First-principles data

1. amorphous In-Ga-Zn-O (In:Ga:Zn = 1:3:2), O atom (bonded to 3 Ga; 3.50 Å from the defect) at an O vacancy (charge +2; the missing O was bonded to 1 In, 2 Ga and 1 Zn; nearest metals In at 2.1 Å, Zn at 2.3 Å, Ga at 2.4 Å, Ga at 2.4 Å and In at 2.8 Å): DFT-r2SCAN (remark: not checked against measurements; a learned potential made the glass; without the cell's charged background, about 0.2 eV higher per unit of positive charge; with the core hole its sign may differ) O 1s XPS binding energy shift (initial-state approximation) referenced to the mean of all O sites in the defect-free film 0.21 eV, O 1s binding energy shift without final-state effects, relative to the same atom in the absence of the defect 0.56 eV
2. amorphous In-Ga-Zn-O (In:Ga:Zn = 1:4:1), O atom (bonded to 2 In and 1 Ga; 3.52 Å from the defect) at an O vacancy holding one H (charge -1; as H on metal; the missing O was bonded to 2 Ga and 1 Zn; nearest metals Ga at 1.5 Å, Ga at 1.5 Å, Zn at 2.1 Å, Zn at 3.5 Å and Zn at 3.6 Å): DFT-r2SCAN (remark: not checked against measurements; a learned potential made the glass; metals trap two of the electrons, and in HSE06 such forms are almost never as stable as charge +1; without the cell's charged background, about 0.2 eV higher per unit of positive charge; with the core hole its sign may differ) O 1s XPS binding energy shift (initial-state approximation) referenced to the mean of all O sites in the defect-free film 0.17 eV, O 1s binding energy shift without final-state effects, relative to the same atom in the absence of the defect -0.07 eV
3. amorphous In-Ga-Zn oxide (In:Ga:Zn = 4:1:1), O atom (bonded to 3 In and 1 Zn; 3.49 Å from the defect) at an O vacancy holding one H (charge -1; as H on metal; the missing O was bonded to 3 In; nearest metals In at 2.0 Å, In at 2.1 Å, In at 2.3 Å, In at 3.1 Å and In at 3.3 Å): DFT-r2SCAN (remark: not checked against measurements; a learned potential made the glass; metals trap two of the electrons, and in HSE06 such forms are almost never as stable as charge +1; includes a lasting rearrangement of the glass; without the cell's charged background, about 0.2 eV higher per unit of positive charge; with the core hole its sign may differ) O 1s XPS binding energy shift (initial-state approximation) referenced to the mean of all O sites in the defect-free film 0.16 eV, O 1s binding energy shift without final-state effects, relative to the same atom in the absence of the defect 0.00 eV
4. amorphous In-Ga-Zn-O (In:Ga:Zn = 3:2:1), O atom (bonded to 2 In, 1 Ga and 1 Zn; 3.57 Å from the defect) at an O vacancy holding one H (charge +1; as H on metal; the missing O was bonded to 1 In, 2 Ga and 1 Zn; nearest metals Ga at 1.9 Å, In at 2.4 Å, Zn at 2.5 Å, Ga at 2.6 Å and Ga at 3.5 Å): DFT-r2SCAN (remark: not checked against measurements; a learned potential made the glass; without the cell's charged background, about 0.2 eV higher per unit of positive charge; with the core hole its sign may differ) O 1s XPS binding energy shift (initial-state approximation) referenced to the mean of all O sites in the defect-free film 0.48 eV, O 1s binding energy shift without final-state effects, relative to the same atom in the absence of the defect 0.25 eV